First-principles data

Crystal; Space group; Method; Result
HgCdO2; C2/m, #12; r2SCAN; "hole effective mass at 2° from the normal to the ab plane 0.99 m₀; effective mass of holes in the b direction 1.1 m₀; mh* (2° from a) 2.6 m₀"
CaRu2B6; Immm, #71; r2SCAN; "average partial charge on calcium by Bader partitioning 1.41 e; average partial charge on ruthenium by Bader partitioning 0.10 e; average partial charge on boron by Bader partitioning -0.27 e"